a learned potential, quasi-harmonic to first order, on a structure that the potential relaxed and DFT didn't predicts that Cs2PbZnF6 in Fm-3m has an average linear thermal expansion coefficient at room temperature (machine-learning potential) of 17.1 ppm/K, a mean linear thermal expansion coefficient from 300 to 1000 K predicted by a machine-learning potential of 18.1 ppm/K, a MLIP-predicted mode-averaged Gruneisen parameter at room temperature of 1.48, a thermal pressure coefficient αK_T at room temperature (MLIP) of 3.20 MPa/K, a linear thermal expansion coefficient along the a axis at room temperature from a machine-learning potential of 17.1 ppm/K and an α_b (300 K, MLIP) of 17.1 ppm/K.